Computed values

[r²SCAN+rVV10] bare Cu(111), tricarbonyl(trimethylenemethane)ruthenium adsorbed on a full inhibitor layer of isopropanol (bound by iPrOH → C3H7O* + ½ H2; 3.4 per nm²), less one molecule per cell,, 1.48 nm² cell (remark: it binds more strongly between the inhibitors; the inhibitors move aside, over an unknown barrier): minimum C(molecule)–Cu(surface) distance = 1.96 angstrom, z(Ru, precursor) − z(top heavy atom, undisturbed layer) = -0.7 angstrom, net charge of the adsorbed molecule by Bader charge analysis = -0.75 e
[transition-state theory on rev-vdW-DF2//r²SCAN+rVV10] amorphous SiO2 with 4.1 OH/nm², reaction [C6H5O3P]H* + MoO2Cl2 → [C6H5O3P]MoO2Cl* + HCl at a full inhibitor layer of phenylphosphonic acid (bound by PhPO3H2 + OH* → PC6H6O3* + H2O; 3.4 per nm²), less one molecule per cell,, 1.45 nm² cell, gas at 10 Pa (remark: not checked against measurements; a chelated product may be lower; one patch of a glass that a learned potential made; the slab has a lower form; with estimated vibrations): log10(k_rev/s⁻¹) at 400 °C = 11.4
[transition-state theory on optB88-vdW//r²SCAN+rVV10] TiN(100) (clean surface), reaction MoCl5 → MoCl4* + Cl* at a full inhibitor layer of 1,2-ethanedithiol (bound by ethanedithiol → C2H5S2* + ½ H2; 3.4 per nm²), 1.78 nm² cell, gas at 10 Pa (remark: not checked against measurements; from a constrained structure, not a true saddle; its electronic state is in doubt; other bonds change too; the adsorbed precursor is ionized, so this holds only at about one per cell; the inhibitors move aside, over an unknown barrier; the rate leaves out the wait in a deeper state, so may be far too fast; the reference layer relaxed to a lower form; the top may be a constrained point on the way into the layer; with estimated vibrations): log10 of the site-normalized net reaction rate in s⁻¹ at 250 °C, with competing channels neglected = 4.1, log10 of the site-normalized net reaction rate in s⁻¹ at 400 °C, with competing channels neglected = 3.0, log10 of the site-normalized net reaction rate in s⁻¹ at 550 °C, with competing channels neglected = -0.1
[transition-state theory on r²SCAN+rVV10] amorphous MoO3 surface bearing 4.1 OH groups per square nanometer, a model of the native oxide on Mo metal, reaction [C2H3O2]* + MoO2Cl2 → Cl* + [C2H3O2]MoO2Cl* at a full inhibitor layer of acetic acid (bound by AcOH + OH* → C2H3O2* + H2O; 4.1 per nm²), less one molecule per cell,, 1.46 nm² cell, gas at 10 Pa (remark: not checked against measurements; a structure isn't fully relaxed; from a constrained structure, not a true saddle; one patch of a glass that a learned potential made; the reference layer relaxed to a lower form; with estimated vibrations): log₁₀ of the Arrhenius prefactor for the surface reaction starting from the adsorbed state, in s⁻¹, at 400 °C = 13.2, log10(k/s⁻¹) from the adsorbed state at 400 °C = 8.0